Formula	Space group	Functional	Result
monoclinic Li2UZr2S6	C2/m	DFT-r2SCAN	plasma frequency 1.90 eV; rms Fermi velocity 2.87 ×10⁵ m/s; resistivity times mean free path 41.6 ×10⁻¹⁶ Ω m²; lowest plasma frequency 1.21 eV; highest plasma frequency 2.20 eV; resistivity times mean free path along best axis 31.3 ×10⁻¹⁶ Ω m²
tetragonal Ag4SeF3	I4/mmm	DFT-r2SCAN	plasma frequency 2.62 eV; rms Fermi velocity 2.89 ×10⁵ m/s; resistivity times mean free path 22.2 ×10⁻¹⁶ Ω m²; lowest plasma frequency 1.79 eV; highest plasma frequency 2.95 eV; resistivity times mean free path along best axis 17.8 ×10⁻¹⁶ Ω m²
tetragonal FeZnAl2	P4/mmm	DFT-r2SCAN	plasma frequency 4.45 eV; rms Fermi velocity 6.25 ×10⁵ m/s; resistivity times mean free path 17.0 ×10⁻¹⁶ Ω m²; lowest plasma frequency 4.11 eV; highest plasma frequency 4.62 eV; resistivity times mean free path along best axis 16.2 ×10⁻¹⁶ Ω m²
cubic MgVFe4	F-43m	DFT-r2SCAN	plasma frequency 3.92 eV; rms Fermi velocity 5.00 ×10⁵ m/s; resistivity times mean free path 17.6 ×10⁻¹⁶ Ω m²; spin polarisation of current 63 %
monoclinic In3Sn	C2/m	DFT-r2SCAN	plasma frequency 9.22 eV; rms Fermi velocity 13.8 ×10⁵ m/s; resistivity times mean free path 8.36 ×10⁻¹⁶ Ω m²; lowest plasma frequency 8.85 eV; highest plasma frequency 9.51 eV; resistivity times mean free path along best axis 8.07 ×10⁻¹⁶ Ω m²
tetragonal Ti5NiIr4	P4/mmm	DFT-r2SCAN	plasma frequency 4.58 eV; rms Fermi velocity 3.54 ×10⁵ m/s; resistivity times mean free path 9.15 ×10⁻¹⁶ Ω m²; lowest plasma frequency 4.55 eV; highest plasma frequency 4.60 eV; resistivity times mean free path along best axis 8.87 ×10⁻¹⁶ Ω m²
orthorhombic Ca3Zn4Ge4	Immm	DFT-r2SCAN	plasma frequency 2.37 eV; rms Fermi velocity 5.20 ×10⁵ m/s; resistivity times mean free path 50.1 ×10⁻¹⁶ Ω m²; lowest plasma frequency 1.33 eV; highest plasma frequency 3.32 eV; resistivity times mean free path along best axis 28.3 ×10⁻¹⁶ Ω m²
PdAg	I41/amd	DFT-r2SCAN	plasma frequency 4.79 eV; rms Fermi velocity 7.31 ×10⁵ m/s; resistivity times mean free path 17.5 ×10⁻¹⁶ Ω m²; lowest plasma frequency 4.62 eV; highest plasma frequency 4.87 eV; resistivity times mean free path along best axis 17.4 ×10⁻¹⁶ Ω m²
orthorhombic Cu4AgZn2	Immm	DFT-r2SCAN	plasma frequency 7.58 eV; rms Fermi velocity 10.2 ×10⁵ m/s; resistivity times mean free path 9.07 ×10⁻¹⁶ Ω m²; lowest plasma frequency 6.33 eV; highest plasma frequency 8.38 eV; resistivity times mean free path along best axis 7.56 ×10⁻¹⁶ Ω m²
tetragonal Ti2CuBi3	P-4m2	DFT-r2SCAN	plasma frequency 3.36 eV; rms Fermi velocity 3.72 ×10⁵ m/s; resistivity times mean free path 18.1 ×10⁻¹⁶ Ω m²; lowest plasma frequency 1.66 eV; highest plasma frequency 3.95 eV; resistivity times mean free path along best axis 13.5 ×10⁻¹⁶ Ω m²
tetragonal VPdGa2	P4/mmm	DFT-r2SCAN	plasma frequency 2.92 eV; rms Fermi velocity 3.63 ×10⁵ m/s; resistivity times mean free path 23.3 ×10⁻¹⁶ Ω m²; lowest plasma frequency 2.65 eV; highest plasma frequency 3.38 eV; resistivity times mean free path along best axis 21.5 ×10⁻¹⁶ Ω m²
hexagonal Ti5Sn4	P63/mcm	DFT-r2SCAN	plasma frequency 2.41 eV; rms Fermi velocity 3.06 ×10⁵ m/s; resistivity times mean free path 27.5 ×10⁻¹⁶ Ω m²; lowest plasma frequency 2.19 eV; highest plasma frequency 2.80 eV; resistivity times mean free path along best axis 23.2 ×10⁻¹⁶ Ω m²
tetragonal NdNi2B2C	I4/mmm	DFT-r2SCAN	plasma frequency 4.58 eV; rms Fermi velocity 5.06 ×10⁵ m/s; resistivity times mean free path 12.3 ×10⁻¹⁶ Ω m²; lowest plasma frequency 3.71 eV; highest plasma frequency 4.96 eV; resistivity times mean free path along best axis 10.3 ×10⁻¹⁶ Ω m²
trigonal Ba3SrRh2O9	P-3m1	DFT-r2SCAN	plasma frequency 1.60 eV; rms Fermi velocity 2.57 ×10⁵ m/s; resistivity times mean free path 50.1 ×10⁻¹⁶ Ω m²; lowest plasma frequency 0.83 eV; highest plasma frequency 1.87 eV; resistivity times mean free path along best axis 37.0 ×10⁻¹⁶ Ω m²
orthorhombic Ca6AgZn2	Immm	DFT-r2SCAN	plasma frequency 2.47 eV; rms Fermi velocity 3.12 ×10⁵ m/s; resistivity times mean free path 28.0 ×10⁻¹⁶ Ω m²; lowest plasma frequency 2.17 eV; highest plasma frequency 2.86 eV; resistivity times mean free path along best axis 23.6 ×10⁻¹⁶ Ω m²
rhombohedral Mn2Rh4GaGe	R-3m	DFT-r2SCAN	plasma frequency 4.20 eV; rms Fermi velocity 8.32 ×10⁵ m/s; resistivity times mean free path 23.5 ×10⁻¹⁶ Ω m²; lowest plasma frequency 4.17 eV; highest plasma frequency 4.21 eV; resistivity times mean free path along best axis 23.2 ×10⁻¹⁶ Ω m²
tetragonal Pd9ZnSb2	P4/mmm	DFT-r2SCAN	plasma frequency 2.01 eV; rms Fermi velocity 2.92 ×10⁵ m/s; resistivity times mean free path 41.8 ×10⁻¹⁶ Ω m²; lowest plasma frequency 2.01 eV; highest plasma frequency 2.02 eV; resistivity times mean free path along best axis 38.6 ×10⁻¹⁶ Ω m²
tetragonal AuGa8	I4/mmm	DFT-r2SCAN	plasma frequency 9.37 eV; rms Fermi velocity 12.9 ×10⁵ m/s; resistivity times mean free path 7.62 ×10⁻¹⁶ Ω m²; lowest plasma frequency 9.32 eV; highest plasma frequency 9.48 eV; resistivity times mean free path along best axis 7.48 ×10⁻¹⁶ Ω m²
monoclinic Mg2In5Bi4	P2/m	r²SCAN+rVV10	plasma frequency 4.59 eV; rms Fermi velocity 7.69 ×10⁵ m/s; resistivity times mean free path 19.8 ×10⁻¹⁶ Ω m²; lowest plasma frequency 3.49 eV; highest plasma frequency 5.96 eV; resistivity times mean free path along best axis 13.4 ×10⁻¹⁶ Ω m²
tetragonal SrPd2GaSn	P4/nmm	DFT-r2SCAN	plasma frequency 4.80 eV; rms Fermi velocity 5.78 ×10⁵ m/s; resistivity times mean free path 13.0 ×10⁻¹⁶ Ω m²; lowest plasma frequency 3.99 eV; highest plasma frequency 5.16 eV; resistivity times mean free path along best axis 11.0 ×10⁻¹⁶ Ω m²
monoclinic Y5Co	C2/m	DFT-r2SCAN	plasma frequency 1.58 eV; rms Fermi velocity 2.00 ×10⁵ m/s; resistivity times mean free path 42.4 ×10⁻¹⁶ Ω m²; lowest plasma frequency 0.99 eV; highest plasma frequency 2.15 eV; resistivity times mean free path along best axis 24.2 ×10⁻¹⁶ Ω m²
tetragonal Ti5MoGa2	P-4m2	DFT-r2SCAN	plasma frequency 3.21 eV; rms Fermi velocity 2.59 ×10⁵ m/s; resistivity times mean free path 13.1 ×10⁻¹⁶ Ω m²; lowest plasma frequency 2.97 eV; highest plasma frequency 3.33 eV; resistivity times mean free path along best axis 12.5 ×10⁻¹⁶ Ω m²
orthorhombic V2Ru	Cmcm	DFT-r2SCAN	plasma frequency 4.98 eV; rms Fermi velocity 4.71 ×10⁵ m/s; resistivity times mean free path 10.2 ×10⁻¹⁶ Ω m²; lowest plasma frequency 4.84 eV; highest plasma frequency 5.23 eV; resistivity times mean free path along best axis 9.34 ×10⁻¹⁶ Ω m²
orthorhombic ScHfZn6	Amm2	DFT-r2SCAN	plasma frequency 4.46 eV; rms Fermi velocity 5.70 ×10⁵ m/s; resistivity times mean free path 15.5 ×10⁻¹⁶ Ω m²; lowest plasma frequency 3.51 eV; highest plasma frequency 4.98 eV; resistivity times mean free path along best axis 12.4 ×10⁻¹⁶ Ω m²
tetragonal Mn3Pd12Ge	P4/mmm	DFT-r2SCAN	plasma frequency 3.98 eV; rms Fermi velocity 3.32 ×10⁵ m/s; resistivity times mean free path 12.3 ×10⁻¹⁶ Ω m²; lowest plasma frequency 3.61 eV; highest plasma frequency 4.16 eV; resistivity times mean free path along best axis 11.6 ×10⁻¹⁶ Ω m²
cubic Y4Pd12P	Im-3m	DFT-r2SCAN	plasma frequency 2.97 eV; rms Fermi velocity 5.49 ×10⁵ m/s; resistivity times mean free path 32.4 ×10⁻¹⁶ Ω m²
monoclinic Ti2Cr4Ge3C3	C2/c	DFT-r2SCAN	plasma frequency 2.06 eV; rms Fermi velocity 1.85 ×10⁵ m/s; resistivity times mean free path 23.7 ×10⁻¹⁶ Ω m²; lowest plasma frequency 1.54 eV; highest plasma frequency 2.28 eV; resistivity times mean free path along best axis 19.5 ×10⁻¹⁶ Ω m²
Sc2MgPd4In	P4/mmm	DFT-r2SCAN	plasma frequency 5.54 eV; rms Fermi velocity 6.16 ×10⁵ m/s; resistivity times mean free path 10.4 ×10⁻¹⁶ Ω m²; lowest plasma frequency 5.41 eV; highest plasma frequency 5.60 eV; resistivity times mean free path along best axis 10.4 ×10⁻¹⁶ Ω m²
orthorhombic La4Ni3Ir	Pmm2	DFT-r2SCAN	plasma frequency 4.11 eV; rms Fermi velocity 4.53 ×10⁵ m/s; resistivity times mean free path 13.9 ×10⁻¹⁶ Ω m²; lowest plasma frequency 3.00 eV; highest plasma frequency 4.66 eV; resistivity times mean free path along best axis 11.1 ×10⁻¹⁶ Ω m²
orthorhombic Fe2Rh5Ge	Pbam	DFT-r2SCAN	plasma frequency 3.05 eV; rms Fermi velocity 3.52 ×10⁵ m/s; resistivity times mean free path 20.4 ×10⁻¹⁶ Ω m²; lowest plasma frequency 2.84 eV; highest plasma frequency 3.35 eV; resistivity times mean free path along best axis 17.1 ×10⁻¹⁶ Ω m²
orthorhombic Pd3Ag2Ga	Cmmm	DFT-r2SCAN	plasma frequency 5.45 eV; rms Fermi velocity 8.35 ×10⁵ m/s; resistivity times mean free path 14.7 ×10⁻¹⁶ Ω m²; lowest plasma frequency 4.55 eV; highest plasma frequency 6.31 eV; resistivity times mean free path along best axis 11.7 ×10⁻¹⁶ Ω m²
monoclinic MgRh2Zn6	C2/m	DFT-r2SCAN	plasma frequency 5.65 eV; rms Fermi velocity 7.42 ×10⁵ m/s; resistivity times mean free path 12.0 ×10⁻¹⁶ Ω m²; lowest plasma frequency 4.77 eV; highest plasma frequency 6.53 eV; resistivity times mean free path along best axis 9.14 ×10⁻¹⁶ Ω m²